[r2SCAN] Pt3CeB (space group #99): small-sphere absorption in water over the 400–700 nm range = 12 μm²/μm³, small-sphere absorption in water over the 700–1350 nm range = 3.2 μm²/μm³
[r2SCAN] Co2WB4 (space group #71): small-sphere absorption in water over the 400–700 nm range = 13 μm²/μm³, small-sphere absorption in water over the 700–1350 nm range = 3.9 μm²/μm³
[r2SCAN] Zn3CuSc (space group #11): small-sphere absorption in water over the 400–700 nm range = 19 μm²/μm³, small-sphere absorption in water over the 700–1350 nm range = 4.8 μm²/μm³
[r2SCAN] Al3Ru4Mn (space group #47): small-sphere absorption in water over the 400–700 nm range = 16 μm²/μm³, small-sphere absorption in water over the 700–1350 nm range = 5.3 μm²/μm³